Computed values

| Compound | Space group | Case | Functional | Remark | Result |
|---|---|---|---|---|---|
| Mg2Pb3S3Se2 | Cm | neutral v_Pb (site 2 of 3), 30-site supercell, all Δμ = 0 relative to the elemental phases | r2SCAN meta-GGA | doubtful | formation energy 2.3 eV |
| W6P5N | P-62m | - | GGA-PBEsol | - | density of states within about 0.4 eV of the Fermi energy 0.464 states/eV per atom; mixing energy relative to WN and WP in the P-6m2 structure 118.0 meV atom⁻¹ |
| AgVF6(100) surface | C2/m | 7.8 Å thick film | GGA-PBEsol | - | mean nearest-neighbour distance 1.851 Å; separation of the film's two opposite outermost atomic planes 7.619 Å; minimum distance between any two atoms 1.736 Å |
| Li7TaO6 | R3 | Mn_Li (site 1 of 3), sublattice concentration 1/14 | MS-PBEl | - | total spin magnetic moment of the cell 4 Bohr magnetons; largest atomic spin magnetic moment 4.361 Bohr magnetons |